PBEsol run on AgCo4Ni3 [P3m1], -2.25% biaxial strain in the (0001) plane finished: volume = 10.9 Å³/atom